DFT results

HfNi2Ga on BeTe(001) by r2SCAN -> specific interfacial energy 0.61 J m-2
CdTe(110)–GdB2 interface by r2SCAN -> specific interfacial energy 0.21 J m-2
BaSi6 on AlGaN2(000-1) by r2SCAN -> specific interfacial energy 0.46 J m-2
α-Ga2O3(0001)–Mo2B interface by r2SCAN -> specific interfacial energy 2.17 J m-2
ZrCr2 on Si(111) by r2SCAN -> specific interfacial energy -0.50 J m-2
TiB2 on GaN(0001) by r2SCAN -> specific interfacial energy 1.50 J m-2
Si(001)–PdSi interface, with segregated Ge by r2SCAN -> specific interfacial energy 1.02 J m-2
6H-SiC(0001)–PtGa2 interface by r2SCAN -> specific interfacial energy 1.68 J m-2
diamond(111)–La2Ni3 interface by r2SCAN -> specific interfacial energy 2.79 J m-2
PdSi on Si(001), with segregated Te by r2SCAN -> specific interfacial energy 1.07 J m-2
Si(111)–Hf2Si interface, with segregated As by r2SCAN -> specific interfacial energy 0.84 J m-2
Mo3Ge on 3C-SiC(001) by r2SCAN -> specific interfacial energy 2.45 J m-2
GaAs(001)–HfW2 interface by r2SCAN -> specific interfacial energy 0.46 J m-2
Si(110)–NiP3 interface by r2SCAN -> specific interfacial energy 0.49 J m-2
Ge(001)–Mg interface by r2SCAN -> specific interfacial energy 0.16 J m-2
β-Ga2O3(001)–PtZn interface by r2SCAN -> specific interfacial energy 1.54 J m-2
CdTe(001)–ScGa interface by r2SCAN -> specific interfacial energy -0.18 J m-2
ZnSe(001)–NbPt2 interface by r2SCAN -> specific interfacial energy 1.54 J m-2
Zr3Au on 4H-SiC(000-1) by r2SCAN -> specific interfacial energy 1.03 J m-2
AlGaN2(10-10)–Ta interface by r2SCAN -> specific interfacial energy 0.44 J m-2
AlGaN2(000-1)–Ta2Si interface by r2SCAN -> specific interfacial energy 1.60 J m-2
3C-SiC(001)–Ta interface by r2SCAN -> specific interfacial energy 1.14 J m-2
O-terminated diamond(001)–RuB2 interface by r2SCAN -> specific interfacial energy -0.11 J m-2
ZnO(10-10)–Zr3Co interface by r2SCAN -> specific interfacial energy -4.04 J m-2